Simulation summary

When H3O5BeP in No. 33 is calculated with r2SCAN meta-GGA, the electric field gradient (EFG) V_zz at beryllium nuclei is 0.073 ×10²¹ V/m², the asymmetry parameter η of the Be EFG tensor is 0.23, the Be NQCC (absolute value) is 0.093 MHz, the highest-frequency Be NQR line is 0.047 MHz, the electric field gradient (EFG) V_zz at phosphorus nuclei is -1.36 ×10²¹ V/m² and the asymmetry parameter η of the P EFG tensor is 0.84.

When W3V2 in No. 2 is calculated with r2SCAN meta-GGA, the intraband plasma frequency is 5.68 eV, the RMS Fermi velocity is 5.82 ×10⁵ m/s, the resistivity–mean free path product (ρλ) is 9.78 ×10⁻¹⁶ Ω m², the ħω_p,min is 5.15 eV, the largest principal plasma frequency is 6.41 eV and the resistivity–mean free path product along the best axis is 8.10 ×10⁻¹⁶ Ω m².

When ZnFe2Zr2 in No. 71 is calculated with r2SCAN meta-GGA, the Zr 4d projected DOS at the Fermi level (states/eV per Zr atom) is 1.03, the Fe 3d projected DOS at the Fermi level (states/eV per Fe atom) is 0.66 and the Zn 3d projected DOS at the Fermi level (states/eV per Zn atom) is 0.019.

We ran r2SCAN+rVV10 on NO2TaF6 in No. 65 and found that its E above hull is 0.0 meV per atom, its energy of cohesion is 4.80 eV per atom, its mass density is 4.35 g/cm³ and its DFT+SOC formation energy is -2.379 eV per atom.

We ran r2SCAN meta-GGA on ordered Hf0.5Ti0.5Mo7 in No. 65 and found that its interband contribution to ε_2 at 3 eV is 23 and its interband contribution to ε_2 at 5 eV is 17.

When In2AgRh in No. 123 is calculated with r2SCAN meta-GGA, the In NQCC (absolute value) is 26.2 MHz and the highest-frequency In NQR line is 4.36 MHz.

When SnPd9Sb2 in No. 123 is calculated with r2SCAN meta-GGA, the per-atom electron population of the occupied Pd(4d) states is 9.4, the palladium 4d band centre (filled states only, Fermi level at zero) is -3.16 eV, the per-atom electron population of the occupied Sn(5s) states is 1.4, the tin 5s band centre (filled states only, Fermi level at zero) is -8.03 eV, the per-atom electron population of the occupied Sn(5p) states is 2.4 and the tin 5p band centre (filled states only, Fermi level at zero) is -4.59 eV.

When ordered Ba0.25Sr0.75 in No. 47 is calculated with r2SCAN meta-GGA, the stiffness matrix element C44 is 11.3 GPa, the stiffness matrix element C55 is 2.2 GPa and the stiffness matrix element C66 is 11.7 GPa.

We ran r2SCAN+rVV10 on Rh2Mn3Te8 in No. 12 and found that its magnetic moment is 0.85 μB/atom.

We ran r2SCAN meta-GGA on Tl2Ca3O6 in Pbam and found that its average electron effective mass is 0.35 m_e.

When AlW2Si in No. 99 is calculated with r2SCAN meta-GGA, the D(E_F) is 0.27 per eV per atom.

We ran r2SCAN meta-GGA on NaAg(CN)2 in C2/c and found that its m_h* along b is 1.3 m_e and its hole effective mass along [100] is 1.5 m_e.

When CHN5O2 in No. 4 is calculated with r2SCAN+rVV10 shifted to the HSE06 gap, the direct absorption edge (α = 1 μm⁻¹) is 5.00 eV, the calculated onset energy in excess of the band gap E_g is 0.14 eV, the direct absorption edge (α = 10 μm⁻¹) is 5.10 eV, the direct absorption coefficient at 589 nm is 0.00 per μm and the maximum theoretical PV efficiency for a 0.5-micrometer-thick absorber (direct absorption only) is 0.0 %.

When Pd2ScSi2 in No. 129 is calculated with r2SCAN meta-GGA, the interband contribution to ε_2 at 3 eV is 13 and the interband contribution to ε_2 at 5 eV is 6.3.

We ran r2SCAN meta-GGA on CuPd4Sr2Si3 in No. 115 and found that its stiffness matrix element C11 is 148 GPa, its stiffness matrix element C12 is 69.7 GPa, its stiffness matrix element C13 is 92.7 GPa, its stiffness matrix element C33 is 138 GPa, its stiffness matrix element C44 is 41.5 GPa and its stiffness matrix element C66 is 21.0 GPa.

We ran r2SCAN meta-GGA on AlPt4Si3 in No. 6 and found that its Pt 5d projected DOS at the Fermi level (states/eV per Pt atom) is 0.17, its Al 3p projected DOS at the Fermi level (states/eV per Al atom) is 0.11 and its Si 3p projected DOS at the Fermi level (states/eV per Si atom) is 0.15.